compound & space group & case & method & remark & result \\
\hline
the gas-phase reaction Sn(Me-amd)2 + H2O → Sn(OH)(Me-amd) + HMe-amd & - & Me-amd: N,N'-dimethylacetamidinato & r²SCAN-D4//PBE0-D3(BJ) & not checked against measurements; the saddle lies below the separated products; the reactants first form a complex; the barrier from the reactants' complex may be much higher & one-step activation enthalpy at 298 K relative to the separated reactants -32.9 kJ/mol \\
2H-MoS2 & P63/mmc & interstitial K & r²SCAN+rVV10 with HSE06 band edges & a lower state may be missing & highest stable charge state 1 e; lower end of the stable charge-state range 0.00 e \\
bixbyite In2O3 & Ia-3 & Pd on In's site, in its lowest form at each charge & HSE06 & the supercell may bias an open shell's anisotropy; not checked against measurements & algebraically smallest eigenvalue of P$_{ij}$, the elastic dipole tensor, in the 0 charge state (positive if the crystal expands) -6.8 eV; second-largest principal component of the elastic dipole tensor for charge state 0 (positive if the defect expands the lattice) -3.9 eV; maximum eigenvalue of the elastic dipole tensor P$_{ij}$ for q = 0 (positive = expansive) -1.2 eV \\
non-crystalline In–Ga–Zn oxide with [In]:[Ga]:[Zn] = 2:2:1 & - & O atom (bonded to 2 In and 1 Ga; 3.76 Å from the defect) at interstitial H (charge -1; as H on metal; nearest metals Ga at 1.8 Å, Zn at 1.9 Å, In at 2.0 Å, Ga at 3.3 Å and Zn at 3.7 Å) & r2SCAN & such values missed their lab check; a learned potential made the glass; usually not the lowest form at this charge & ¹⁷O quadrupolar coupling constant C_Q 5.14 MHz; quadrupole asymmetry parameter η 0.57 \\
clean Rh(111) & - & N atom (bonded to 2 C and Hf, and to Rh of the surface; one of 3 alike) of intact adsorbed Hf(NMe2)4, coverage 1.01 × 10¹⁴ cm⁻² & RPBE ΔSCF on r²SCAN+rVV10 geometries & not checked against measurements & N 1s core-level shift relative to N bonded to 2 C and Hf in gas-phase Hf(NMe2)4 (adsorbate-free surface's work function added) 0.63 eV \\
the gas-phase dissociation BeCl2⁺ → BeCl⁺ + Cl & - & - & ωB97M-V//ωB97X-D3(BJ) & not checked against measurements & dissociation energy at 0 K 2.03 eV \\
CH$_{2}$OH* → HCHO* + H* step on the Si-terminated PtSi(011) slab (axes b < a < c) & - & - & RPBE//rev-vdW-DF2 & - & barrier height from the adsorbed reactant to the transition state 0.99 eV \\
Si4O5N2 on Si(001) & - & Si atom (bonded to 1 O at 1.65 Å and 3 Si at 2.35 to 2.37 Å; 4.1 Å from the defect's centre; 2.3 Å into the Si from the interface) at interstitial H (charge -1; 0.7 Å into the Si from the interface) in a stack & PBEsol ΔSCF on HSE06 geometries & atoms' shifts narrowly missed their lab check; one small model of the interface; the frozen core made Si's shifts 12% too large in test molecules & Si 2p BE shift (zero at the mean line inside defect-free Si) 0.23 eV; ΔE$_{init}$(Si 2p) relative to the mean binding energy inside the defect-free Si -0.08 eV; final-state relaxation part of the Si 2p chemical shift vs. the average line inside defect-free silicon 0.31 eV \\
zinc-blende GeSi & - & lead dopant on a germanium site ($\mathrm{Pb_{Ge}}$), under the most favourable growth conditions for the dopant, Δμ_Pb = 0 eV and Δμ_Ge = 0 eV relative to the elemental phases & r²SCAN with HSE06 band edges & not checked against measurements & formation energy at the VBM for charge state 0 1.28 eV; formation energy ΔE$_{f}$ with the Fermi level at the center of the bandgap 1.28 eV \\
amorphous InGaZnO4 & - & Zn atom (bonded to 4 O; 3.79 Å from the defect) at interstitial H (charge -1; as H on metal; nearest metals Zn at 1.7 Å, Zn at 1.8 Å, In at 2.2 Å, Zn at 2.5 Å and In at 3.2 Å) & HSE06 on r²SCAN geometries & such values missed their lab check; a learned potential made the glass; usually not the lowest form at this charge & ⁶⁷Zn C_Q -15.8 MHz \\
Si-terminated bare CoSi$_{2}$(111) surface (outermost trilayer Si-Co-Si) & - & Si atom (bonded to 2 H and 2 N, and to Co of the surface) of intact adsorbed SiH2(NMe2)2, coverage 0.91 × 10¹⁴ cm⁻² & r²SCAN ΔSCF on r²SCAN+rVV10 geometries & not checked against measurements; partly dissociated, with a bond stretched by over 18% & core-level Si 2p3/2 binding-energy shift (relative to Si bonded to 2 H and 2 N in gaseous SiH2(NMe2)2, after adding the adsorbate-free surface's work function) -1.15 eV; initial-state part of the Si 2p3/2 shift (relative to Si bonded to 2 H and 2 N in gaseous SiH2(NMe2)2, after adding the adsorbate-free surface's work function) 1.62 eV; final-state (screening) part of the Si 2p3/2 shift (relative to Si bonded to 2 H and 2 N in gaseous SiH2(NMe2)2, after adding the adsorbate-free surface's work function) -2.77 eV \\
HfZrO4 & Pc & vacancy of O next to a vacancy of O, polar orthorhombic phase, Hf and Zr in alternate (001) planes, charge -1, spin 1/2, on the O site with 2 Hf and 2 Zr at a mean 2.19 Å and the O site with 2 Hf and 2 Zr at a mean 2.19 Å, about C1 symmetry, nucleus: Hf with 6 O at 2.04 to 2.23 Å, 3.86 Å from the atom with the most spin & HSE06 & hardly checked against measurements for such a metal; this charge is never the stable one; the isotropic part lacks core polarization & ¹⁷⁷Hf Fermi contact hyperfine interaction 54.0 MHz; dipolar ¹⁷⁷Hf hyperfine coupling constant T (A∥ = a$_{iso}$ + 2T) 4.30 MHz \\
reaction Ir(C2H4)2Cp(g) + Al(CH3)3(g) → IrAl(s) + CpH(g) + 2 C2H4(g) + 2/3 C2H2(g) + 5/3 CH4(g) & - & - & rev-vdW-DF2 & this method missed its lab check, putting depositions too far uphill & reaction energy without zero-point or thermal corrections -0.94 eV; Gibbs free energy of reaction at 200 °C and 1 bar partial pressure of each gas -3.10 eV; Gibbs free energy of reaction at 300 °C and 1 bar partial pressure of each gas -3.52 eV; Gibbs free energy of reaction at 400 °C and 1 bar partial pressure of each gas -3.93 eV \\
reaction TeH(SiH$_{3}$)(g) + e⁻ → Te(SiH$_{3}$)(g) + H⁻(g) & - & - & CCSD(T)//ωB97X-D3(BJ) & not checked against measurements & 0 K thermochemical limit for the reaction 1.99 eV \\
gaseous SiMe3(Me-amd) & - & name: (N,N'-dimethylacetamidinato)trimethylsilane & r²SCAN-D4//ωB97X-D3(BJ) & not checked against measurements & first vertical ionization energy 7.51 eV; first adiabatic ionization energy 7.19 eV \\
non-crystalline In–Ga–Zn oxide with [In]:[Ga]:[Zn] = 2:3:1 & - & O atom (bonded to 2 In and 2 Ga at 1.85 to 2.31 Å), defect-free, melt-quenched sample 1 & r²SCAN with semicore states & such values missed their lab check; a learned potential made the glass & ¹⁷O quadrupolar coupling constant C_Q -2.41 MHz \\
WF$_{3}$* → WF$_{2}$* + F* on W(110) & - & - & RPBE//rev-vdW-DF2 & - & barrier height from the adsorbed reactant to the transition state 0.59 eV \\
gas-phase reaction CH3CH2SH + SiCl(OSiH3)3 → HCl + Si(OSiH3)3(SCH2CH3) & - & second reactant: a molecular model of a chloride; surface modeled: silica & r²SCAN-D4//ωB97X-D3(BJ) & not checked against measurements & ΔH‡(298 K) relative to separated reactants on the singlet surface 92.5 kJ/mol \\
vapor-phase conversion of AlH(CH$_{3}$)$_{2}$ and NH$_{2}$ into AlH(CH$_{2}$)(CH$_{3}$) and NH$_{3}$ by an abstraction mechanism & - & - & r²SCAN-D4//ωB97X-D3(BJ) & the same calculation in ωB97M-V missed its lab check on activation energies; the saddle lies below the separated products & Δ‡H at 298 K (doublet PES, referenced to separated reactants) -57.6 kJ/mol \\
amorphous Si2N2O & - & reaction Si-N + HBr → Si-Br + H-N of one molecule with one Si-N bond, at one 1.73 Å bond picked for a low transition state, with the attacked Si bonded to 1 O and 3 N, and the leaving N to 3 Si at angles of 93° and 156° to the bond & r²SCAN+rVV10 & a learned potential made the glass & computed E$_{g}$(Γ) before the molecule arrives 3.21 eV; computed Γ-point band gap of the supercell in the pre-reaction complex 3.21 eV \\
rutile MgF2 & P42/mnm & Mo on Mg's site & DD-RSH-CAM & a further charge may be stable; the carriers may be the host's own; a charge may not be stable & highest stable charge state 4 e \\
tetragonal (P4mm) PbZr$_{0.5}$Ti$_{0.5}$O$_{3}$(001) sandwiched between NbO$_{2}$-terminated SrNbO$_{3}$(001) electrodes under short-circuit conditions & - & 17 cation planes thick, ending in PbO, ordered alloy, cubic perovskite SrNbO3 strained to fit the film, abrupt single-domain model, at the interface that the polarization points away from & r²SCAN+rVV10 & not checked against measurements & interlayer spacing between the last cation layer of the film and the first electrode layer 2.50 Å; Δz$_{buckling}$ (first electrode layer) 0.21 Å; areal Bader charge density of the nearer half of the electrode 2.04 e/nm²; average Bader charge per O atom in the film's outermost O layer -1.25 e; furthest extent of the film's oxygen beyond its last cation layer towards the electrode 0.48 Å \\
surface reaction NH$_{2}$_ads → NH_ads + H_ads on NiSi(010) terminated by both Ni and Si atoms (axis convention b < a < c) & - & - & RPBE//rev-vdW-DF2 & - & barrier height from the adsorbed reactant to the transition state 1.14 eV \\
cassiterite (SnO$_{2}$) & - & platinum dopant on a tin site ($\mathrm{Pt_{Sn}}$), uncharged defects at 1E20/cm3, mean over crystal directions & HSE06 (partly with r²SCAN force constants) + T-matrix and Boltzmann transport & the same calculation in r2SCAN missed its lab check & drop in κ$_{lat}$ at T = 300 K 11 %; increase in thermal resistivity at 300 K 2.5 m K/kW \\
CsCl-type YTl & #221 & r²SCAN geometry & HSE06 + Boltzmann transport with a constant mean free path & the same calculation in r2SCAN missed its lab check & effective carrier density derived from the magnitude of the averaged Hall coefficient at 295 K 3.11 ×10²² cm⁻³; ratio of Hall mobility to mean free path (in nm) at 295 K 1.12 cm2/V·s \\
tetragonal Mo$_{2}$N & #141 & copper in an interstitial position ($\mathrm{Cu_{i}}$) & PBEsol on r²SCAN geometries & not checked against measurements; the host's order may not be its lowest; the perfect host can distort, which makes this less sure; a lower, rearranged form of the interstitial may be missing & dissolution energy of Cu, referenced to bulk Cu 2.95 eV \\
Si,Ti-codoped polar orthorhombic HfO$_{2}$ (Pca2₁) with 3.12% Si and 3.12% Ti on the cation sites & - & σ = 0, single SQS configuration, Hf$_{30}$SiTiO$_{64}$ & HSE06 & not checked against measurements & lattice constant a 5.278 Å; b-axis length 5.011 Å; c-axis length 5.043 Å \\
amorphous HfO$_{2}$ with 6.7 OH per 100 Å² of surface & - & reaction C2H5O* + H2 → EtOH + H* at a full inhibitor layer of ethanol (bound by EtOH + OH* → C2H5O* + H2O; 5.9 per nm²), 1.19 nm² of surface per supercell & rev-vdW-DF2//r²SCAN+rVV10 & r2SCAN+rVV10 missed its lab check on layers' densities and losses; one patch of a glass that a learned potential made; the reference surface relaxed to a lower form & surface reaction barrier starting from the adsorbed state 1.18 eV; ΔE$_{TS}$ (vs. separated reactants) 1.08 eV; energy change of reaction from isolated reactants to adsorbed products 0.99 eV; ΔE$_{r}$ for non-interacting reactants going to non-interacting products 1.55 eV; desorption energy of the gaseous by-product 0.56 eV \\
3C-SiC & - & tantalum dopant on a carbon site ($\mathrm{Ta_{C}}$), defect charge +1, Ta in a relaxed off-site position, scattering by free carriers excluded & PBEsol (partly with r²SCAN force constants) + T-matrix and Boltzmann transport & the same calculation in r2SCAN missed its lab check on dopants that give free carriers; the defect's scattering is probably a little low; may not be converged in the phonon mesh; rough, as it's largely extrapolated to long waves; from a small supercell, whose images affect the defect strongly & phononic thermal conductivity at 300 K with 1 × 10²¹ defects per cubic centimetre 32.6 W/(m K) \\
beta-Si$_{3}$N$_{4}$ & - & rhenium dopant on a silicon site ($\mathrm{Re_{Si}}$), total magnetic moment 1 μB for q = +2 and 2 μB for q = +1 & HISS & - & configuration coordinate displacement ΔQ for the +2/+1 transition 2.02 amu^½ Å; largest shift in atomic position between the relaxed +2 and +1 charge states 0.12 Å \\
zinc-blende BP & - & tin dopant on a boron site ($\mathrm{Sn_{B}}$), each chemical potential set to the energy per atom of the pure element & rev-vdW-DF2 with HSE06 band edges & not converged with the cell's size; not checked against measurements & formation energy ΔE$_{f}$ with the Fermi level at the center of the bandgap 4.93 eV; thermodynamically stable charge state at E$_{F}$ = E$_{VBM}$ + E$_{g}$/2 1 e \\
Mg–Ru pair (neutral atoms, isolated) & - & vs. E$_{cm}$, classical scattering on the repulsive part of V(r), lowest state found & scalar-relativistic PBE0 & not checked against measurements & momentum-transfer cross section at 100 eV 3.52 Å²; momentum-transfer cross section at 300 eV 2.09 Å²; momentum-transfer cross section at 1000 eV 1.02 Å²; momentum-transfer cross section at 3000 eV 0.487 Å² \\